Mn substituting for Ti at the coincidence interface of C54 TiSi2(001) with Si-terminated 3C-SiC(111), one solute atom per 0.59 nm², matched at 3:7 surface cells, rotated by 10.7°, SiC strained by 1.6% and 1%, with a the shortest axis and c the longest | r²SCAN (remark: not checked against measurements; an idealized interface, with no sites tried inside the SiC) | energy to move a solute from a substitutional site in bulk TiSi₂ to the TiSi₂ fracture surface (negative if bound): -0.86 eV